| compound | symmetry | functional | calculated VBM–CBM gap [eV] |
|---|---|---|---|
| B6Mn2Y | Immm, no. 71 | DFT (r2SCAN) | 0.00 |